{"formula": "antiperovskite manganese copper nitride", "sg": "Pm3̄m", "xc": "r2SCAN meta-GGA", "E_f [eV atom⁻¹]": -0.32}